DFT results

We ran ωB97M-V//ωB97X-D3(BJ) on the gas-phase dissociation MnCp(CO)2(OH2)⁻ (in loosely held pieces) → Mn(CO)2(OH2)⁻ (as loosely held pieces) + Cp (remark: not checked against measurements; the double hybrid and the other functionals disagree; a ground state's spin is unsure; spin-contaminated) and found that its fragmentation energy at 0 K is 4.23 eV.

When a C atom (bonded to O and Cr; one of 3 alike) of intact adsorbed Cr(CO)6 on Ru(0001) with a quarter monolayer of atomic oxygen adsorbed at hcp hollows in a (2×2) arrangement (at a coverage of 0.99/nm²) is calculated with PBEsol ΔSCF on r2SCAN+rVV10 geometries (remark: not checked against measurements; at best metastable, as a reacted form is lower), the C 1s BE shift (adsorbate-free surface WF added, ref. C bound to O and Cr in Cr(CO)6 gas) is -1.99 eV.

We ran transition-state theory on rev-vdW-DF2//r2SCAN+rVV10 on the reaction N2H4 → NH2* + NH2* (dissociative adsorption) on bare Cu(111) (0.88 nm² cell) (remark: r2SCAN+rVV10 missed its lab check on barriers) and found that its common logarithm of the barrier-crossing frequency per free site, in s⁻¹, from the gas at 1 Torr and 100 °C is 1.8, its common logarithm of the barrier-crossing frequency per free site, in s⁻¹, from the gas at 1 Torr and 200 °C is 1.9, its common logarithm of the barrier-crossing frequency per free site, in s⁻¹, from the gas at 1 Torr and 300 °C is 2.0, its common logarithm of the barrier-crossing frequency per free site, in s⁻¹, from the gas at 1 Torr and 400 °C is 2.1, its log10(k/s⁻¹) from the adsorbed state at 100 °C is 4.1 and its log10(k/s⁻¹) from the adsorbed state at 200 °C is 6.1.

When an O atom (bonded to 4 In; 3.71 Å from the defect) at an O vacancy (charge +2; the missing O was bonded to 2 In and 2 Zn; nearest metals Zn at 2.1 Å, In at 2.4 Å, Zn at 2.5 Å, In at 2.7 Å and In at 3.2 Å) in amorphous In-Zn oxide (In:Zn = 2:1) is calculated with r2SCAN (remark: such values missed their lab check; a learned potential made the glass; the sign means little, as η is near 1), the nuclear quadrupole coupling constant C_Q of ¹⁷O is 2.00 MHz and the asymmetry parameter of the nuclear quadrupole interaction is 0.92.